Computed values

ScRh4Ga3 in Pmmm; PET-OMat-S (machine-learned potential); bulk modulus B: 167 GPa